{"compound": "CuAl2", "space_group": "I4/mcm", "system": "randomly placed Hf atoms on Al sites, 11.9 per 100 lattice sites, or 18% of the Al sites", "method": "PBEsol", "mass density [g/cm3]": 6.32, "ΔV/V0 vs. the defect-free crystal with equal site count (uncertainty ≥ 0.5 percentage points) [%]": 3.8}